[r2SCAN] C3KPtSb in P-3m1: density = 5.98 g/cm³, energy above competing phases = 60 meV/atom, cohesive energy = 5.56 eV/atom, states at Fermi level = 0.38 per eV per atom